DFT results

Ag4Al3 (space group Immm), -1% biaxial strain in the (001) plane | r²SCAN | DOS within ~0.2 eV of E_F 0.231 states/eV per atom | ΔE vs. the undeformed cell 1.671 meV atom⁻¹ | avg. in-plane stress (+ = tension) -1.621 GPa